First-principles data

DFT (r2SCAN) gives tetragonal FePdAl$_{2}$ [P4/mmm, No. 123] a lowest optical phonon frequency at Γ (imaginary shown as negative) of 148.7 1/cm.

hybrid DFT (HSE06) gives Ti6Ge2Pt [P-62m] a lowest optical phonon frequency at Γ (imaginary shown as negative) of 113.6 1/cm.

DFT (PBEsol) predicts that tetragonal MoRu$_{4}$Al$_{3}$ [P4/mmm, No. 123] has a lowest optical phonon frequency at Γ (imaginary shown as negative) of 140.5 1/cm.

PET-OMat-S (machine-learned potential) predicts that tetragonal CaPt$_{3}$B [P4mm, No. 99] has a lowest optical phonon frequency at Γ (imaginary shown as negative) of 85.57 1/cm.

r2SCAN+D3(BJ) predicts that CO2 [Pbcn] (-1.5% biaxial strain in the (100) plane) has a lowest optical phonon frequency at Γ (imaginary shown as negative) of -25.80 1/cm.

DFT (PBEsol) predicts that tetragonal SrLa$_{2}$S$_{2}$F$_{4}$ [I4/mmm, No. 139] has a lowest optical phonon frequency at Γ (imaginary shown as negative) of 72.91 1/cm, an average electronic part of the relative permittivity of 4.578 and a mean long-wavelength refractive index of 2.140.

DFT (PBEsol) predicts that orthorhombic MgCd$_{2}$SSe$_{2}$ [Imm2, No. 44] has a lowest optical phonon frequency at Γ (imaginary shown as negative) of 41.50 1/cm.

DFT (PBEsol) predicts that ScPt2Ga [Cmcm] has a lowest optical phonon frequency at Γ (imaginary shown as negative) of 64.86 1/cm.

DFT (PBEsol) predicts that orthorhombic TaMo$_{6}$Cr [Cmmm, No. 65] has a lowest optical phonon frequency at Γ (imaginary shown as negative) of 141.2 1/cm.

PET-OMAD-S (machine-learned potential) predicts that orthorhombic Ca$_{3}$PSb [Pmmn, No. 59] has a lowest optical phonon frequency at Γ (imaginary shown as negative) of 56.66 1/cm.

DFT (r2SCAN) gives trigonal UBi$_{2}$O$_{6}$ [P$\bar{3}$m1, No. 164] a lowest optical phonon frequency at Γ (imaginary shown as negative) of 52.40 1/cm, an average electronic part of the relative permittivity of 7.255 and a mean long-wavelength refractive index of 2.693.

vdW-DF-C09 predicts that cubic LiNbIrIn [F$\bar{4}$3m, No. 216] has a lowest optical phonon frequency at Γ (imaginary shown as negative) of 173.9 1/cm.

MACE-MPA-0 (machine-learned potential) gives orthorhombic CaCu$_{2}$O$_{3}$ [Cmmm, No. 65] a lowest optical phonon frequency at Γ (imaginary shown as negative) of 22.47 1/cm.

rVV10 predicts that C4Br4S3 [P-1] has a lowest optical phonon frequency at Γ (imaginary shown as negative) of 26.15 1/cm.

PET-OMat-S (machine-learned potential) predicts that tetragonal ordered Cd$_{0.5}$Hg$_{0.5}$BeS$_{2}$ [I$\bar{4}$2m, No. 121] has a lowest optical phonon frequency at Γ (imaginary shown as negative) of 65.98 1/cm.

DFT (PBEsol) gives rhombohedral HgInPSe [R3m, No. 160] a lowest optical phonon frequency at Γ (imaginary shown as negative) of 29.95 1/cm.

PET-OMat-S (machine-learned potential) gives tetragonal Rb$_{2}$SnBrI$_{3}$ [I4mm, No. 107] a lowest optical phonon frequency at Γ (imaginary shown as negative) of -28.14 1/cm.

SevenNet-l3i5 (machine-learned potential) gives orthorhombic MnCoNi$_{6}$ [Pmm2, No. 25] a lowest optical phonon frequency at Γ (imaginary shown as negative) of 126.7 1/cm.

PET-OMat-S (machine-learned potential) gives trigonal LaAuZnBi$_{2}$ [P3m1, No. 156] a lowest optical phonon frequency at Γ (imaginary shown as negative) of 43.88 1/cm.

DFT (PBEsol) gives tetragonal KCd$_{4}$Bi$_{3}$ [P4/mmm, No. 123] a lowest optical phonon frequency at Γ (imaginary shown as negative) of -32.64 1/cm, a reflectivity at 589 nm of 53.22 %, a n at 589 nm of 3.801, an imaginary part of the refractive index at 589 nm of 3.074, a n at 193 nm of 0.515 and an imaginary part of the refractive index at 193 nm of 1.692.

BEEF-vdW gives trigonal InBPSb [P3m1, No. 156] a lowest optical phonon frequency at Γ (imaginary shown as negative) of 56.53 1/cm.

MACE-MPA-0 (machine-learned potential) gives Mo4CuGeC2 [P-6m2] a lowest optical phonon frequency at Γ (imaginary shown as negative) of 58.07 1/cm.

SevenNet-0 (machine-learned potential) predicts that tetragonal MoPt$_{5}$Cu$_{4}$ [P4/mmm, No. 123] has a lowest optical phonon frequency at Γ (imaginary shown as negative) of 32.27 1/cm.

PET-OMat-S (machine-learned potential) gives tetragonal Li$_{8}$Zn [I4/mmm, No. 139] a lowest optical phonon frequency at Γ (imaginary shown as negative) of 126.8 1/cm.